formula	symmetry	method	E<sub>f</sub> [eV atom⁻¹]
praseodymium formate	R3m, rhombohedral	r2SCAN	-1.5
ErHg	Pm-3m, cubic	r2SCAN	-0.6